DFT results

[r2SCAN+rVV10] AgMg(110) on a Nb-ended Nb2AlC(0001) (211 MAX structure) substrate: work of separation = 3.31 J/m², work of adhesion (at most twice the metal's surface energy) = 2.18 J/m², contact angle = 0 degrees, spacing = 2.46 Å